Calculated properties

Pr<sub>6</sub>Fe<sub>13</sub>Pb (space group I4/mcm); r2SCAN; net moment without 4f moments 0.00 μB per formula unit
PmYU2P4 (space group P2/m); r2SCAN; net moment without 4f moments 0.00 μB per formula unit